Simulation summary

## one Ru atom adsorbed on two Ni monolayers grown pseudomorphically on Cu(111)
transition-state theory on r2SCAN+rVV10 with PBEsol's prefactor results
remark: not checked against measurements; the added element's arrangement is assumed
rate constant k_hop(25 °C) per path, easiest direction: 5.4e+10 s⁻¹
rate constant k_hop(100 °C) per path, easiest direction: 1.2e+11 s⁻¹

## a-SiO2 with a surface OH coverage of 4.1 per nm², reaction O-H* + MoO2Cl2 → O-MoO2Cl* + HCl at a full inhibitor layer of pivalic acid (bound by tBuCOOH + OH* → C5H9O2* + H2O; 2.8 per nm²), less one molecule per cell,, A = 1.45 nm² per cell
r2SCAN+rVV10 results
remark: not checked against measurements; one patch of a glass that a learned potential made; the slab has a lower form
transition-state level, with the zero of energy at the separated reactants: 0.02 eV
barrier height measured from the adsorbed state: 0.68 eV
reaction energy with the products still adsorbed, referenced to the separated reactants: -0.24 eV
ΔE_rxn (separated reactants → separated products): -0.13 eV

## uncovered (110) face of tungsten, C atom (in C8H23HfN4; bonded to 2 H and N, and to 3 W of the surface) of reacted Hf(NMe2)4 (split into C8H23HfN4 (on W) and H (on W)), 0.88 nm⁻² coverage
r2SCAN ΔSCF on r2SCAN+rVV10 geometries results
remark: not checked against measurements; other products may be lower
vacuum-referenced C 1s binding-energy shift (work function of the adsorbate-free surface added) vs. C bonded to 3 H and N in gas-phase tetrakis(dimethylamino)hafnium: -0.48 eV
initial-state C 1s CLS (ref.: C bonded to 3 H and N in gas-phase TDMAHf, work function Φ of the adsorbate-free surface added): 2.81 eV
final-state (screening) part of the C 1s shift (relative to C bonded to 3 H and N in gaseous Hf(NMe2)4, after adding the adsorbate-free surface's work function): -3.29 eV

## amorphous InGaZnO4 of low density (5.53 g/cm³), O atom (bonded to 2 In, 1 Ga and 1 Zn; 3.10 Å from the defect) at an O vacancy (charge 0; the missing O was bonded to 2 In and 1 Ga; nearest metals Ga at 1.2 Å, In at 1.8 Å, In at 2.6 Å, Ga at 3.3 Å and Zn at 3.6 Å)
r²SCAN results
remark: such values missed their lab check; a learned potential made the glass
oxygen-17 quadrupolar coupling C_Q: -3.12 MHz
quadrupole asymmetry parameter η: 0.53

## clean copper (111) versus OH-terminated amorphous SiO2 (4.1 OH/nm²), initial uptake of pentakis(dimethylamido)tantalum after the inhibitor (dimethylamino)trimethylsilane (100 Pa; a layer with a one-molecule gap in each cell wherever it stays), under 10 Pa of precursor
transition-state theory on optB88-vdW//r2SCAN+rVV10 (no better than guessing on published processes) results
remark: r2SCAN+rVV10 missed its lab check on sticking probabilities; first steps on ideal surfaces, not a film's selectivity; one patch of a glass that a learned potential made; the slab has a lower form; this approach missed its lab check on selectivity; uptake on Cu(111) may be too high; uptake on SiO2 may be too high
base-10 logarithm of the uptake rate on Cu(111) relative to SiO2 at 150 °C: 5.4
base-10 logarithm of the uptake rate on Cu(111) relative to SiO2 at 250 °C: 5.9

## aqueous cleavage of the Sn-O bond of Sn(OH)3-OZn(OH)(H2O)2 (a cluster model of an oxide of In, Ga, Zn or Sn, such as IGZO or ITO) by HCl, with 3 extra waters treated explicitly, 1 mol L⁻¹ preassembled etchant, metal first coordinates the incoming group
ωB97M-V/SMD//B3LYP-D4 results
remark: this method missed its lab check; the metal has fewer neighbors than in many solids, so may react far more easily than its film; the metal may hold too few waters; ωB97M-V's barriers on metals are below measured ones; forms with a further bridge, which can be much lower, were left out
gas-phase ΔEel part of the activation Gibbs energy at 25 °C: 26.4 kJ mol⁻¹
implicit solvation term in ΔG‡ (25 °C): 34.8 kJ mol⁻¹
ZPE contribution to ΔG‡ at 25 °C: 1.0 kJ mol⁻¹
thermal enthalpy contribution to ΔG‡ at 25 °C: -1.6 kJ mol⁻¹
entropic component of the activation free energy (−TΔS, 25 °C): 2.6 kJ mol⁻¹

## P42/nmc La:ZrO2 (12.5% La on the cation sublattice, 3.12% compensating V_O on the O sublattice, dopants filling adjacent (010) cation planes in sequence, indexed in the polar-phase cell), supercell of Zr28La4O62, σij = 0 for all components
GGA-PBEsol results
remark: the same calculation in r2SCAN+rVV10 missed its lab check; the tetragonal cell is distorted, and is tetragonal only on average
energy relative to the polar orthorhombic Pca2_1 phase: -34.9 meV per formula unit

## SiO2 on Si(110), Si dangling bond (backed by three Si, a centre of the Pb family) near the interface, 0.8 Å into the Si from interface 2, total charge 0, reaction: Si• + H2 → Si-H + H
r2SCAN+rVV10 results
remark: one path at one site in one model; the released atom ends up bonded, not free; the same calculation in HSE06 missed its lab check
Ea,fwd: 1.00 eV
Ea,rev: 0.30 eV
reaction energy: 0.70 eV

## the gas-phase dissociation Al(allyl)Me2⁻ → Al(allyl)Me + CH3⁻
ωB97M-V//ωB97X-D3(BJ) results
remark: not checked against measurements; the ion is at best metastable
D(0 K): 3.39 eV

## decomposition of adsorbed Rh(CO)2 to adsorbed Rh(CO) and adsorbed CO on the Rh(211) surface
harmonic transition-state theory on r2SCAN+rVV10//rev-vdW-DF2 results
remark: the same calculation in rev-vdW-DF2 missed its lab check on barriers; the slab's lower magnetic state isn't used
log10(kf/s⁻¹) at 200 °C: 10.3
log10(kf/s⁻¹) at 300 °C: 10.7
log10(kf/s⁻¹) at 400 °C: 10.9
log10 of the backward rate constant in site⁻¹ s⁻¹ at 300 °C and unit coverages: 9.5

## SiH2Cl2 on the mixed nickel/silicon-terminated NiSi (111) surface
rev-vdW-DF2 results
remark: this method missed its lab check
adsorption energy E_ads (negative = bound): -0.40 eV
formation energy taking HCl(g), SiH4(g) and H2(g) as reference states: -1.99 eV

## HfZrO4 [No. 7], zirconium vacancy defect, total magnetic moment 0 μB for q = -2 and 1 μB for q = -3, metastable configuration at q = -3
r²SCAN results
remark: one charge is never the lowest (negative U); from an extrapolated curve; such values missed their lab check
Franck–Condon relaxation energy in charge state -2 after a vertical transition from charge state -3: 1.72 eV
Franck–Condon relaxation energy in charge state -3 after a vertical transition from charge state -2: 4.05 eV

## O interstitial at the asymmetric 77° (9 -5 -4 -3)/(-3 8 -5 -7) grain boundary in hcp Ru, site ranked 35 of 116 by stability with a machine-learned interatomic potential (1 = most stable), 1.09 solute atoms/nm²
PBEsol + Landauer transport results
remark: the same calculation in r2SCAN missed its lab check on pure metals' clean boundaries; the solute changed the boundary's structure; it moved off that site as it relaxed
additional specific resistance due to the solute: 0.078 fΩ m²
RA product: 0.784 fΩ m²
mean reflection coefficient for electrons arriving from the (9 -5 -4 -3) grain: 53.7 %
mean reflection coefficient for electrons arriving from the (-3 8 -5 -7) grain: 57.1 %
ballistic Landauer conductance per unit area: 0.7066 ×10¹⁵ S/m²

## wurtzite ZnO, copper–tin defect pair (Cu_Zn–Sn_Zn), in the q = +1 charge state
r²SCAN results
QTAIM charge of a single O atom 1.2 Å away from the defect centre: -1.24 e
QTAIM charge of a single O atom 1.9 Å away from the defect centre: -1.27 e
avg. Bader charge (2 O sites, 2.9 Å from defect center): -1.26 e
avg. Bader charge (2 O sites, 3.0 Å from defect center): -1.24 e
QTAIM charge of a single Zn atom 3.0 Å away from the defect centre: 1.26 e
QTAIM charge of a single O atom 3.6 Å away from the defect centre: -1.28 e

## BCl2* → BCl* + Cl* on Co(0001)
harmonic transition-state theory on RPBE//rev-vdW-DF2 results
remark: the saddle has no imaginary mode on a rigid slab; the saddle is mainly another motion than the bond's breaking
log10(kf/s⁻¹) at 200 °C: 12.0
log10(kf/s⁻¹) at 300 °C: 12.1
log10(kf/s⁻¹) at 400 °C: 12.1
log10 of the backward rate constant in site⁻¹ s⁻¹ at 300 °C and unit coverages: 3.5

## SiF3* → SiF2* + F* on Mo(321)
harmonic transition-state theory on r2SCAN+rVV10//rev-vdW-DF2 results
remark: the same calculation in rev-vdW-DF2 missed its lab check on barriers
log10(kf/s⁻¹) at 200 °C: 10.4
log10(kf/s⁻¹) at 300 °C: 10.9
log10(kf/s⁻¹) at 400 °C: 11.2
log10 of the backward rate constant in site⁻¹ s⁻¹ at 300 °C and unit coverages: 4.3

## Mo⁻ + CO channel in DEA to Mo(CO) in the gas phase
PBE0-D3(BJ)//ωB97X-D3(BJ) results
remark: not checked against measurements
thermochemical threshold Eth(0 K): 0.22 eV

## gaseous B(OH)2⁺, singlet, cation of: dihydroxoboron
ωB97X-D3(BJ) results
zero-point energy: 0.819 eV
lowest harmonic frequency: 312 cm^-1
highest harmonic frequency ω_max: 3811 cm^-1

## m-ZrO2, substitutional lithium on the zirconium site, M_tot = 1 μ_B at q = 0, M_tot = 0 μ_B at q = -1
DD-r2SCAN results
remark: such values missed their lab check
Franck–Condon relaxation energy in charge state 0 after a vertical transition from charge state -1: 1.49 eV
dimensionless Huang–Rhys coupling constant S for the defect relaxing in charge state 0 from its charge -1 geometry: 37
accepting-mode phonon energy ħΩ for charge state 0, along the 0/-1 configuration coordinate: 36 meV
Franck–Condon relaxation energy in charge state -1 after a vertical transition from charge state 0: 1.63 eV
dimensionless Huang–Rhys coupling constant S for the defect relaxing in charge state -1 from its charge 0 geometry: 40
accepting-mode phonon energy ħΩ for charge state -1, along the 0/-1 configuration coordinate: 37 meV

## gas-phase reaction GaH2(NiPr2) → GaH2(NHiPr) + propene
CCSD(T)//PBE0-D3(BJ) results
remark: not checked against measurements
enthalpy of reaction at 298 K: 63.7 kJ mol⁻¹

## amorphous In-Ga-Zn-O (In:Ga:Zn = 3:2:1), In atom (with a share of the trapped electrons; neighbours O at 2.20, 2.21, 2.30, 2.31 and 2.33 Å; nearest metal In at 2.85 Å; 4.74 Å from the defect) at interstitial H (charge -1; as a hydroxyl; nearest metals Zn at 2.6 Å, Ga at 2.6 Å, In at 2.8 Å, Ga at 2.9 Å and Zn at 3.3 Å)
r²SCAN results
remark: a learned potential made the glass; metals trap two of the electrons, and in HSE06 such forms are almost never as stable as charge +1; includes a lasting rearrangement of the glass
Δns in the atomic sphere relative to the same atom without the defect: 0.09

## the gas-phase dissociation SiPhF3 → SiPhF2 + F
r2SCAN-D4//ωB97X-D3(BJ) results
remark: not checked against measurements
bond strength (BDE, 0 K): 6.83 eV

## P21/c monoclinic phase of HfO2 with Ba dopants at 3.12% of cation sites and charge-neutralizing O vacancies at 1.56% of sites, on a (111) polar-phase template at +2% epitaxial strain, in its own energetically favored orientation, one Hf31BaO63 quasirandom configuration
r2SCAN+rVV10 results
Z*(Ba), mean: 2.90 e
Z*(Hf), mean: 5.14 e
Z*(O), mean: -2.58 e

## clean Si(001)-2×1, reaction BCl3(g) → BCl2* + Cl* (dissociative adsorption; the two halves go to neighbouring atoms of two dimers in one row) at whichever two nearby dimer atoms give the lowest path (bare Si and bare Si), 2.36 nm² cell
r2SCAN+rVV10 results
remark: not checked against measurements; a state with two lone dangling bonds may have a lower, spin-polarized form
reaction energy relative to the separated reactants: -2.25 eV

## gas-phase reaction [GaI]2 → 2 GaI
ωB97M(2)//PBE0-D3(BJ) results
ΔH_298K of dissociation: 63.9 kJ mol⁻¹

## polar orthorhombic (Pca21) HfO2 with Nd on 12.5% of the cation sites and compensating vacancies on 3.12% of the O sites, stress-free, one quasi-random Hf28Nd4O62 cell
r²SCAN results
remark: not checked against measurements; the polar phase is strongly distorted
ε∞ (mean): 4.62

## am-In2O3, In atom (bonded to 5 O at 2.09 to 2.27 Å), defect-free, melt-quenched sample 2
r²SCAN results
remark: such values missed their lab check, which had only other elements; a learned potential made the glass
C_Q(¹¹⁵In): 128 MHz
quadrupole asymmetry parameter η: 0.84

## β-Si3N4(0001) (NH2: 6.0 nm⁻², NH: 6.0 nm⁻²), etch step (*N)2(*NH)Si(SH) + H2O(g) → (*N)2Si(OH)(SH)···*NH2 (H2O adding across the Si-N back bond (to *NH)), simulation cell of 1.50 nm²
r2SCAN+rVV10 results
remark: charges from the smooth valence density
partial charge (Bader) on the reacting silicon at the transition state: 3.00 e
partial charge (Bader) on the reacting nitrogen at the transition state: -1.94 e
partial charge (Bader) on the reacting oxygen at the transition state: -1.43 e
partial charge (Bader) on the reacting hydrogen at the transition state: 0.58 e

## CH3Cl adsorbed on Al/Ir-terminated IrAl(110)
rev-vdW-DF2 results
shortest Cl–Ir bond length between adsorbate and surface: 2.56 Å
longest C-H bond length in the adsorbate: 1.10 Å
C–Cl bond length in the adsorbate: 1.81 Å

## amorphous In-Ga-Zn-O (In:Ga:Zn = 5:1:6), O atom (bonded to 3 In and 1 Zn; 3.59 Å from the defect) at interstitial H (charge -1; as a hydroxyl; nearest metals Zn at 2.5 Å, In at 2.6 Å, In at 2.6 Å, Ga at 2.7 Å and Zn at 2.9 Å)
r²SCAN results
remark: not checked against measurements; a learned potential made the glass; it may ionize in a larger cell; metals trap two of the electrons, and in HSE06 such forms are almost never as stable as charge +1; without the cell's charged background, about 0.2 eV higher per unit of positive charge; with the core hole its sign may differ
initial-state O 1s core-level binding energy shift relative to the O average in the defect-free film: 0.30 eV
initial-state oxygen 1s core-electron binding energy minus that of the same atom without the defect: -0.02 eV

## a-HfO2 with a surface OH coverage of 6.7 per nm², reaction [C2H3O2]* + Hf(NEtMe)4 → NEtMe* + [C2H3O2]Hf(NEtMe)3* (Hf(NEtMe)4 = tetrakis(ethylmethylamido)hafnium) at a full inhibitor layer of acetic acid (bound by AcOH + OH* → C2H3O2* + H2O; 6.7 per nm²), less one molecule per cell,, A = 1.19 nm² per cell
optB88-vdW//r2SCAN+rVV10 results
remark: not checked against measurements; one patch of a glass that a learned potential made
reaction energy with the products still adsorbed, referenced to the separated reactants: 0.31 eV

## dissociative electron capture by gaseous C2H5 to form the CH3⁻ anion and neutral CH2, parent molecule: ethyl radical
r2SCAN-D4//ωB97X-D3(BJ) results
remark: not checked against measurements
thermochemical threshold Eth(0 K): 4.16 eV